We ran r2SCAN+U with the gap of HSE06, with independent particles on MgFeAl6Si2O12(BO3)2 (Pmc2_1) and found that its optical constant k of the film at 193 nm is 0.03 and its n_film(193 nm) is 1.82.
We ran r2SCAN, with independent particles on γ′-Fe3NiN and found that its optical constant k of the film at 193 nm is 1.78 and its n_film(193 nm) is 1.73.
When ZrNi4In (F-43m) is calculated with r2SCAN, with independent particles, the optical constant k of the film at 193 nm is 1.85, the n_film(193 nm) is 1.11 and the film thickness required to reach an optical density of 3 at 193 nm is 60 nm.
We ran r2SCAN, with independent particles on Nd3Mg4Ge (I4/mcm) and found that its optical constant k of the film at 193 nm is 1.94, its n_film(193 nm) is 0.78 and its film thickness required to reach an optical density of 3 at 193 nm is 59 nm.